Computed values

- LaY2IrCl3 (P21/m): r2SCAN mass per unit volume 5.06 g/cc, decomposition energy (negative if stable) 69 meV/atom, cohesive energy 5.17 eV atom⁻¹, DOS(E$_{F}$) 0.32 per eV per atom
- potassium hexahydridoplatinate(IV) (K$_{2}$PtH$_{6}$) (Fm$\bar{3}$m): r2SCAN mass per unit volume 3.47 g/cc, decomposition energy (negative if stable) -102 meV/atom, cohesive energy 2.86 eV atom⁻¹
- niobium(II) sulfide (NbS) (R$\bar{3}$m): r2SCAN mass per unit volume 6.57 g/cc, cohesive energy 5.65 eV atom⁻¹, DOS(E$_{F}$) 0.737 per eV per atom
- K2NaAlAs2 (Ibam): r2SCAN+rVV10 mass per unit volume 2.89 g/cc, decomposition energy (negative if stable) -64 meV/atom, cohesive energy 2.87 eV atom⁻¹ [experiment: density 2.85 g/cm³ (orthorhombic, X-ray density)]
- CuGaBr$_{4}$ (P$\bar{4}$2c): r2SCAN mass per unit volume 4.23 g/cc, decomposition energy (negative if stable) -38 meV/atom, cohesive energy 2.79 eV atom⁻¹
- Mg$_{6}$SbPN$_{2}$ (R32): r2SCAN mass per unit volume 3.52 g/cc, cohesive energy 3.38 eV atom⁻¹
- AgLaOS (P4/nmm): r2SCAN+rVV10 mass per unit volume 6.62 g/cc, decomposition energy (negative if stable) -28 meV/atom, cohesive energy 5.59 eV atom⁻¹ [experiment: density 6.3 g/cm³ (directly measured, not from X-ray cell, measured density)]
- BaZrN2 (P4/nmm): r2SCAN mass per unit volume 5.83 g/cc, decomposition energy (negative if stable) -136 meV/atom, cohesive energy 5.86 eV atom⁻¹
- ordered Na$_{0.5}$Li$_{0.5}$SnSb (P$\bar{3}$m1): r2SCAN mass per unit volume 4.70 g/cc, decomposition energy (negative if stable) 69 meV/atom, cohesive energy 2.64 eV atom⁻¹, DOS(E$_{F}$) 0.05 per eV per atom
- LiSrBr$_{3}$ (P6$_{3}$/mmc): r2SCAN mass per unit volume 3.44 g/cc, decomposition energy (negative if stable) 65 meV/atom, cohesive energy 3.56 eV atom⁻¹
- LiNi$_{2}$CrO$_{4}$ (P2/m): r2SCAN+U mass per unit volume 5.64 g/cc, decomposition energy (negative if stable) 66 meV/atom
- CaSn$_{2}$Cl$_{6}$ (P$\bar{3}$1m): r2SCAN mass per unit volume 2.94 g/cc, decomposition energy (negative if stable) 56 meV/atom, cohesive energy 3.44 eV atom⁻¹
- Bi2HgSe2Cl4 (Pnnm): r2SCAN mass per unit volume 6.14 g/cc, decomposition energy (negative if stable) 2 meV/atom, cohesive energy 2.54 eV atom⁻¹
- KHg$_{2}$Tl$_{2}$ (I4/mmm): r2SCAN mass per unit volume 8.73 g/cc, decomposition energy (negative if stable) 31 meV/atom, cohesive energy 1.34 eV atom⁻¹, DOS(E$_{F}$) 0.52 per eV per atom
- In2ZrBr6 (I4/m): r2SCAN+rVV10 mass per unit volume 4.70 g/cc, decomposition energy (negative if stable) 5 meV/atom, cohesive energy 3.48 eV atom⁻¹
- Ba$_{2}$ZrSi$_{2}$O$_{8}$ (P4bm): PBEsol mass per unit volume 4.66 g/cc